DFT-PBE predicts that monoclinic ReFeB₈ in C2/m, #12 has a density of states within about 0.2 eV of the Fermi level of 0.240 states/eV per atom.
PBEsol0 gives trigonal Pb₃ZrSn₂O₉ in P3̄m1, #164 a calculated smallest direct gap of 4.675 eV.
vdW-DF-cx gives ZrSi2CGe2 in Imm2 (remark: doubtful) a density of states within about 0.2 eV of the Fermi level of 0.321 states/eV per atom.
SevenNet-0 (machine-learned potential) predicts that tetragonal HfCoNiSi₂ in I4̄m2, #119 has a formation energy of -0.8 eV per atom.
DFT-r2SCAN gives CdAl2S4 in I-4 (at 4 GPa) a mean electron effective mass of 0.33 electron masses.
SevenNet-0 (machine-learned potential) gives hexagonal ZrWC₂ in P6̄m2, #187 a shear modulus (Hill average) of 94.93 GPa, a Young's modulus (Hill average) of 253.8 GPa, an elastic constant C11 of 343.9 GPa, an elastic constant C12 of 168.4 GPa, an elastic constant C13 of 196.6 GPa and an elastic constant C33 of 607.4 GPa.
PW91 gives tetragonal Na₃Cl₂Br in I4/mmm, #139 (biaxial ε∥ = +2%, (110) plane) (remark: without LO-TO splitting) a highest zone-center phonon frequency of 185 cm⁻¹.
MACE-MPA-0 (machine-learned potential) predicts that monoclinic NbMo₃ in P2/m, #10 has a shear modulus (Hill average) of 99.77 GPa, a Young's modulus (Hill average) of 268.9 GPa, a Poisson's ratio (Hill average) of 0.347, a longitudinal speed of sound in a polycrystal of 6.630 km/s, a transverse speed of sound in a polycrystal of 3.205 km/s and an elastic Debye temperature of 423.2 K.